Calculated properties

a-Ga-Zn-O (cation ratio Ga:Zn = 1:2), O atom (neighbours Ga at 1.87 Å (which has 4 O), Zn at 1.91 Å (3 O), Zn at 1.96 Å (4 O); 2.8 Å from the defect) at an O vacancy (charge +1; the missing O was bonded to 4 Zn; nearest metals Zn at 1.8 Å, Zn at 2.0 Å, Zn at 2.1 Å, Ga at 2.9 Å and Zn at 3.0 Å) / LAK on r2SCAN geometries (remark: not checked against measurements; a learned potential made the glass; this form is never the stable one in HSE06) / A_iso(¹⁷O): -36.4 MHz / principal value of A(¹⁷O) with the smallest magnitude: -28.2 MHz / intermediate-magnitude ¹⁷O A-tensor principal component: -28.3 MHz / ¹⁷O hyperfine principal value (largest in magnitude): -52.6 MHz
the gas-phase ligand exchange SiCl(CH3)3 + Zn(C2H5)2 → Si(CH2CH3)(CH3)3 + Zn(C2H5)Cl / CCSD(T)//ωB97X-D3(BJ) (remark: not checked against measurements) / H(products) − H(reactants) at 298 K: -52.6 kJ mol⁻¹
Pt (No. 225), phosphorus replacing platinum at the intrinsic stacking fault on the (111) plane / RPBE on r2SCAN geometries (remark: not checked against measurements; a lower structure may be missing; may be too low, as whole planes slid) / E_seg at the site nearest the fault plane, negative for binding: -0.740 eV
methylated amorphous SiO2 (a model of SiOCH), with 2.8 Si-CH3 and 1.4 OH per nm², dicarbonyl(methylcyclopentadienyl)(nitrosyl)molybdenum adsorbed, 1.45 nm² cell / optB88-vdW//r2SCAN+rVV10 (remark: not checked against measurements; one patch of a glass that a learned potential made; the slab may have a lower form) / molecular adsorption energy (negative if bound): -1.03 eV
NiSi (No. 62), freestanding 0.77 nm (100) film, 12-atomic-layer slab, Si-terminated on both sides, unrelaxed spacing of 0.87 Å to the subsurface Ni layer, ordered Cl adlayer of 5.4 atoms/nm² on the top surface / DFT-r2SCAN / Fermi-level DOS normalized per conductor atom: 0.361 states/(eV atom)
an N vacancy near the interface of Si3N4 on Si(001), 2.4 Å into the amorphous Si3N4 from interface 1, at a site bonded to 3 Si / HISS (remark: one site in one model; includes a wider rearrangement of the stack; not converged with the cell's size; the same calculation in HSE06 missed its lab check) / ε(+1/-1) − E_VBM, Si: 1.13 eV
a (111) superlattice of perovskite SrTiO3 and LaAlO3, 2 and 2 cation planes in turn, stress-free, space group R3 / HSE06 on r2SCAN+rVV10 geometries (remark: not checked against measurements; functionals give different space groups) / calculated electronic band gap: 4.28 eV
SH⁺ formation by elimination of neutral V(SH)₃ from gas-phase V(SH)₄⁺ / ωB97M-V//ωB97X-D3(BJ) (remark: not checked against measurements; unsure, as CCSD(T) disagrees) / reaction energy for dissociation at 0 K: 4.34 eV
SiHF(ads) → SiF(ads) + H(ads) on the Mo(111) surface / harmonic transition-state theory on RPBE//rev-vdW-DF2 / log10 of the forward rate coefficient in s⁻¹ at 200 °C: 11.8 / log10 of the forward rate coefficient in s⁻¹ at 300 °C: 12.1 / log10 of the forward rate coefficient in s⁻¹ at 400 °C: 12.2 / log10 of the backward rate constant in site⁻¹ s⁻¹ at 300 °C and unit coverages: 7.3
wurtzite AlN with Zn on 4.17% of the cation sites and Ta on 2.08% of the cation sites, stress-free, one quasi-random Al45Zn2TaN48 cell / DFT-HSE06 / open-circuit longitudinal sound velocity along the c axis: 10.36 km s⁻¹
oxygen vacancy near the a-Al₂O₃/a-InGaZn₄O₇ interface, at a depth of 3.0 Å in amorphous Al₂O₃ from interface 2, 3-fold coordinated by Al / DFT-HSE06 (remark: one site in one model; this method missed its lab check) / isotropic HFCC (27Al) of the atom with the largest spin population, charge state +1: 395.2 MHz
GaAs (space group F-43m) doped with 6.9×10²⁰ cm⁻³ Cd occupying 3.12% of the Ga sublattice, neutral dopants on a regular lattice, r2SCAN cell of the dopant-free crystal, SOC off / DFT-r2SCAN (remark: not checked against measurements) / Fermi level depth below the valence band maximum (undoped host, rigid-band approximation, same hole concentration): 0.225 eV / rigid-band DOS at E_F of the host at the same p-type carrier concentration: 4.7e+21 per eV per cm³
H_i in a-In-Ga-O (In:Ga = 2:1) / DD-PBE0 (remark: a learned potential made the glass; not checked against measurements; some of its traps are shallow in r2SCAN, and may ionise in a larger cell) / σ[E(OH + 2 adjacent trapped e⁻) − E(hydride)] across sites for q = -1: 0.48 eV
HF on hydroxylated monoclinic HfO₂(-111) with 2.3 terminal and 2.3 bridging OH per nm², coverage 0.76 per nm², reacted: split into F (on Hf) and H (on O), 1 F-H bond opened / ωB97M-V//r2SCAN+rVV10 (remark: not checked against measurements; other products may be lower) / ΔE_ads, reactive, from the gas phase (exothermic < 0): -1.82 eV
gamma′-Pt₃Al, relaxed using the r2SCAN functional / r2SCAN with spin–orbit coupling + Boltzmann transport with a constant relaxation time (remark: the same calculation in r2SCAN missed its lab check on Hall coefficients for a constant mean free path; the lattice has imaginary phonons at 295 K in one or more functionals) / ordinary R_H at 295 K (low-field limit, negative if electron-like): 0.891 ×10⁻¹⁰ m³/C
CH₃NC(CH₃)NC(ads) → CH₂NC(CH₃)NC(ads) + H(ads) on the Ir(111) surface / RPBE//rev-vdW-DF2 (remark: not checked against measurements) / reaction energy at infinite separation of the adsorbed species: -0.22 eV
hydroxylated monoclinic ZrO₂(-111) with 4.5 bridging OH nm⁻², reaction [C5H7O2]* + MoO2Cl2 → Cl* + [C5H7O2]MoO2Cl* at a full inhibitor layer of acetylacetone (enol) (bound by Hacac + OH* → C5H7O2* + H2O; 3.0 per nm²), 1.33 nm² slab cell, gas phase at 10 Pa / transition-state theory on ωB97M-V//r2SCAN+rVV10 (remark: not checked against measurements; an unconfirmed saddle; the product can fall back, so it assumes a further step that takes 1 s; with estimated vibrations) / log10(r_net / s⁻¹) per site at 250 °C, competing reactions neglected: -8.7 / log10(r_net / s⁻¹) per site at 400 °C, competing reactions neglected: -10.0 / log10(r_net / s⁻¹) per site at 550 °C, competing reactions neglected: -10.9
nitrogen incorporated in place of oxygen in an amorphous oxide of In, Ga and Zn in the atomic ratio 1:4:1, fourfold oxygen site, bonds of 1.96 and 1.98 Å to Zn, 2.02 Å to Ga and 2.17 Å to In before defect formation / DFT-r2SCAN (remark: a learned potential made the glass; not checked against measurements, and a related check on crystals missed; one site in one model) / energy of reaction of ½N₂ with the oxygen vacancy of charge 0 to give a filled site of charge -1 (Fermi level at the bottom of the conduction band, negative if energetically favourable): -0.19 eV / energy of reaction of ½N₂ with the oxygen vacancy of charge +2 to give a filled site of charge -1 (Fermi level at the bottom of the conduction band, negative if energetically favourable): -0.04 eV
interstitial H in amorphous In-Zn oxide (In:Zn = 1:5), 150-atom sample no. 6 / HISS (remark: a learned potential made the glass; not checked against measurements) / (+1/-1) transition level below the conduction band minimum (most stable site for each charge state, hydride only for charge -1): -0.36 eV / E_C − ε(+1/-1) with each charge state at its lowest-energy site: -0.36 eV
gas-phase dissociative electron attachment e⁻ + GeH3(OiPr) → GeH3⁻ + OiPr / B2GP-PLYP-D3(BJ)//ωB97X-D3(BJ) (remark: not checked against measurements) / thermochemical threshold E_th(0 K): 2.30 eV
substitutional C impurity at a lattice site 4.3 Å beneath the (111) surface of Rh, off-site relaxation of C / rev-vdW-DF2 / C height above the topmost atoms of the clean surface: -5.36 angstrom / C displacement from the ideal lattice site: 1.81 angstrom / minimum C–Rh interatomic distance: 1.97 angstrom / atoms-in-molecules (AIM) charge of carbon: -0.44 e / maximum displacement of the host atoms: 0.09 angstrom
Ru self-adatom on Ru(0001) with 25 at.% Zn in the outermost layer / RPBE (remark: not checked against measurements; the added element's arrangement is assumed) / E_a for hopping along the fast-diffusion direction: 1.299 eV
isolated neutral Ni–Br diatomic system, lowest state found, positive when the dipole vector (− to +) points toward Br / scalar-relativistic r2SCAN / dipole moment at a separation of 0.25 Å: 3.30 D / dipole moment at a separation of 0.3 Å: 2.97 D / dipole moment at a separation of 0.35 Å: 1.06 D / dipole moment at a separation of 0.4 Å: 1.37 D / dipole moment at a separation of 0.45 Å: 3.34 D / dipole moment at a separation of 0.5 Å: 3.03 D
aqueous Si–N bond cleavage in Si(NHSiH₃)₃-NH₂ (Si3N4 cluster model) by H2O with the assistance of HF, 1 M etchant, 3 more waters treated explicitly, associative channel / ωB97M-V/SMD//B3LYP-D4 (remark: this method missed its lab check) / ΔG(separated reactants → reactant complex) at 25 °C: -2.6 kJ mol⁻¹ / Gibbs energy of activation for TS1 measured from the separated reactants (Si-O formation and H transfer, 25 °C): 39.0 kJ mol⁻¹ / Gibbs free energy change for forming the intermediate adduct from the separated reactants at 25 °C: 11.0 kJ mol⁻¹ / ΔG of the product complex vs. separated reactants (25 °C): -60.9 kJ mol⁻¹
bare tetragonal W2N(001), of the β-Mo2N type, surface N atom (bonded to 6 W; 2.3 Å below the surface's top heavy atom; one of 8 alike) / PBEsol ΔSCF on r2SCAN+rVV10 geometries (remark: its lab check passed, but had no case like this; the surface is metastable, as it has a lower form) / N 1s core-level binding energy (CLBE, Fermi-level reference, aligned to one measured peak): 399.02 eV / binding energy offset of the nitrogen 1s photoemission peak from the substrate's own peak: 0.23 eV
CNH(ads) → CN(ads) + H(ads) on the Ni(111) surface / RPBE//rev-vdW-DF2 (remark: not checked against measurements) / reaction energy at infinite separation of the adsorbed species: 0.26 eV
clean GaN (10-10) facet, reaction In (adatom) + Ga (top layer) → In (top layer) + Ga (adatom) (an adatom's exchange into the top layer), 1.32 nm² supercell / rev-vdW-DF2//r2SCAN+rVV10 (remark: not checked against measurements) / energy of reaction: 0.83 eV
wurtzite GaN (P63mc), Ni on Ga's site, charge -1, spin 1, about C1 symmetry / PBEsol on HSE06 geometries / total spin population on the Ga atoms: 0.05 electrons / total spin population on the N atoms: 0.49 electrons / total spin population on the Ni atoms: 1.46 electrons
γ-MoC (No. 187), relaxed using the r2SCAN functional / DFT-PBEsol / v_F (Fermi-surface average): 5.93 ×10⁵ m/s
one Co atom on free-standing monolayer 1H-MoSe2 with one Se vacancy in the upper face / rev-vdW-DF2 on r2SCAN+rVV10 geometries (remark: the same calculation in r2SCAN+rVV10 missed its lab check) / binding strength at the deepest site, measured from the isolated atom (positive if bound): 3.99 eV / penetration transition-state energy vs. free atom: -1.87 eV / energy at the most stable site relative to an adatom on the pristine sheet: -1.66 eV / transition-state energy for passing through the sheet, relative to an adatom on the pristine sheet: 0.46 eV
Cu (No. 225), substitutional Ru-S pair (both on Cu sites), separated by 4.48 Å, their lattice sites by 4.37 Å, 2 host atoms adjacent to both, 108-site supercell / DFT-r2SCAN / relaxation volume change ΔV_rel on pairing: -0.5 Å3 / maximum host-atom displacement: 0.05 angstrom / QTAIM atomic charge q(Ru): -0.25 e / shortest Ru-Cu interatomic distance: 2.55 angstrom / distance of the ruthenium atom from its nominal lattice position: 0.01 angstrom / QTAIM atomic charge q(S): -0.75 e
gas-phase reaction [CuBr]2 → 2 CuBr / a collision-limit estimate on ωB97M-V//PBE0-D3(BJ) (remark: not checked against measurements) / common logarithm of an upper bound on the high-pressure-limit rate constant in s⁻¹ at 200 °C: -6.8 / common logarithm of an upper bound on the high-pressure-limit rate constant in s⁻¹ at 300 °C: -2.7 / common logarithm of an upper bound on the high-pressure-limit rate constant in s⁻¹ at 400 °C: 0.2